First-principles data

H2O adsorbed on Ru(10-15) precovered with 0.6 cymene per nm², 1.69 nm² cell, cymene: p-cymene by optB88-vdW//rev-vdW-DF2 (remark: the same calculation in rev-vdW-DF2 missed its lab check on clean surfaces; the search may have missed a lower arrangement of the layer; the clean surface's cell may differ in width) => ΔΔE_ads vs. clean surface (positive = weaker binding) 0.00 eV
Rh(Me-amd)(CO)2 adsorbed on Rh(111) precovered with 1.9 Me-amd per nm², 1.57 nm² cell, Me-amd: N,N'-dimethylacetamidinate by optB88-vdW//rev-vdW-DF2 (remark: the same calculation in rev-vdW-DF2 missed its lab check on clean surfaces; a ligand is bound by another atom than usual; it binds differently on the clean surface) => ΔΔE_ads vs. clean surface (positive = weaker binding) 0.08 eV
Ir(hfac)(CO)2 adsorbed on Ir(211) precovered with 2.2 Si per nm², 1.82 nm² cell, hfac: hexafluoroacetylacetonate by rev-vdW-DF2 (remark: this method missed its lab check on clean surfaces; an adsorbed state may be short-lived; it binds differently on the clean surface) => ΔΔE_ads vs. clean surface (positive = weaker binding) 0.79 eV
atomic hydrogen adsorbed on the Mo(321) surface with 1.8 preadsorbed acetylacetonate ligands per nm², 1.67 nm² cell, acac: acetylacetonate by rev-vdW-DF2 (remark: this method missed its lab check on clean surfaces; the layer has a lower arrangement that the search missed; the clean surface's cell may differ in width) => ΔΔE_ads vs. clean surface (positive = weaker binding) -0.17 eV
SiCl₄* on Co/Si-terminated CoSi(100) with Si* preadsorbed at 13.7 nm⁻², 1.17 nm² cell by optB88-vdW//rev-vdW-DF2 (remark: the same calculation in rev-vdW-DF2 missed its lab check on clean surfaces; it binds differently on the clean surface) => ΔΔE_ads vs. clean surface (positive = weaker binding) 0.16 eV
SiH₂I/NiSi(111) (Ni/Si termination, acac precoverage 1.9 × 10¹⁴ cm⁻²), 1.54 nm² cell, acac: acetylacetonate by r²SCAN+rVV10//rev-vdW-DF2 (remark: the same calculation in rev-vdW-DF2 missed its lab check on clean surfaces; the clean surface's cell may differ in width) => ΔΔE_ads vs. clean surface (positive = weaker binding) 0.14 eV
MoBr₄ adsorbed on the Si-terminated Mo₃Si(110) surface pre-covered by 7.4 Br nm⁻², 1.35 nm² cell by rev-vdW-DF2 (remark: this method missed its lab check on clean surfaces; it may split as it lands; it binds differently on the clean surface) => ΔΔE_ads vs. clean surface (positive = weaker binding) 3.16 eV